First-principles data

At the LDA level, orthorhombic TiHfSrBaO6 (#25) (under biaxial strain of -4.5% in the (001) plane, other dimensions fixed) shows an energy relative to the unstrained cell of 87.63 meV/atom and a mean in-plane stress, positive in tension of -26.49 GPa.